compound, space group, theory, magnetisation [T], spin polarisation at Fermi level [%]
Ba6P2NS, P21/c, r²SCAN+rVV10, 0.035, 89